DFT results

* HfO2(001) (monoclinic, aminated, 3.8 bridging NH2 + 3.8 bridging OH per nm²), C atom (bonded to 2 O, and to O of the surface) of intact adsorbed CO2, areal coverage of 0.95 per square nanometer: r2SCAN on r2SCAN+rVV10 geometries (remark: the surface is metastable, as it has a lower form; at best metastable, as a reacted form is lower) Bader charge of C (ground state) 2.23 e
* hydroxylated α-Al2O3(1-102) substrate with 4.1 × 10¹⁴ terminal and 4.1 × 10¹⁴ bridging OH groups per cm², C atom (bonded to H, N and C; one of 2 alike) of intact adsorbed pyridine, areal coverage of 0.82 per square nanometer: r2SCAN on r2SCAN+rVV10 geometries Bader charge of C (ground state) 0.53 e, Bader charge of C (with the core hole, counting its charge) -0.68 e, adsorbate's gain of Bader electrons with the core hole (which overstates the charge transfer) 0.13, range of the initial-state C 1s shifts over the like atoms (highest less lowest) 0.12 eV
* bare RuAl(110), C atom (bonded to H, 2 C and Co; one of 4 alike) of intact adsorbed CoCp2, coverage 1.00 per nm²: r2SCAN on r2SCAN+rVV10 geometries (remark: partly dissociated, with a bond stretched by over 18%; may be in another magnetic state; at best metastable, as a reacted form is lower) Bader charge of C (ground state) -0.17 e, Bader charge of C (with the core hole, counting its charge) -1.22 e, adsorbate's gain of Bader electrons with the core hole (which overstates the charge transfer) 0.90, range of the initial-state C 1s shifts over the like atoms (highest less lowest) 0.36 eV
* 4H-carborundum, nearest-neighbor Al_Si–As_Si pair, 4H polytype, charge 0, on the Si site with 4 C at 1.89 to 1.90 Å and the Si site with 4 C at 1.88 to 1.89 Å, atom: C with 2 Si at 1.87 Å, 1 As at 1.89 Å and 1 Al at 1.99 Å, 1.9 Å from the defect: r2SCAN Bader charge of C (ground state) -2.27 e, change in the Bader charge of C (from the perfect crystal) 0.46 e
* bare NiSi (010) substrate (Pnma axes, b < a, c), C atom (bonded to O and Ni, and to Si of the surface) of intact adsorbed Ni(CO)4, areal coverage of 0.89 per square nanometer: r2SCAN on r2SCAN+rVV10 geometries (remark: the thin slab distorts; the surface is metastable, as it has a lower form; partly dissociated, with a bond stretched by over 18%; at best metastable, as a reacted form is lower) Bader charge of C (ground state) 0.49 e, Bader charge of C (with the core hole, counting its charge) -0.16 e, adsorbate's gain of Bader electrons with the core hole (which overstates the charge transfer) 1.06
* Si(100)-(2×1) with every dimer capped by one OH and one H, the OH groups aligned on one side of the row, C atom (in C4H12O4Ti; bonded to 3 H and O; C-O 1.42 Å) of reacted Ti(OMe)4 (turned into C4H13O5Ti (with OH from the slab, on Si)), areal coverage of 0.85 per square nanometer: r2SCAN on r2SCAN+rVV10 geometries (remark: the surface is metastable, as it has a lower form; other products may be lower) Bader charge of C (ground state) 0.49 e, Bader charge of C (with the core hole, counting its charge) -0.60 e, adsorbate's gain of Bader electrons with the core hole (which overstates the charge transfer) 0.13
* β-Si3N4(0001) termination carrying 6.0 OH + 6.0 NH per nm², C atom (in C11H24N3Zr; bonded to H, 2 C and Zr; one of 5 alike) of reacted ZrCp(NMe2)3 (turned into C11H24N3Zr (with H from the slab, on O)), areal coverage of 0.67 per square nanometer: r2SCAN on r2SCAN+rVV10 geometries (remark: the surface is metastable, as it has a lower form; other products may be lower) Bader charge of C (ground state) -0.16 e, Bader charge of C (with the core hole, counting its charge) -1.27 e, adsorbate's gain of Bader electrons with the core hole (which overstates the charge transfer) 0.09, range of the initial-state C 1s shifts over the like atoms (highest less lowest) 0.20 eV
* excess carbon atom in a-Ru70Ta30, in one cell, at the most stable site, with nearby atoms Ru 2.05, Ru 2.11, Ru 2.13, Ru 2.16, Ta 2.35, Ru 2.36, Ta 2.49 Å away: r2SCAN (remark: a learned potential made the glass) Bader charge of C -1.01 e, rough partial volume of C 4.2 Å³, largest displacement of a host atom (one of Ru) 0.87 Å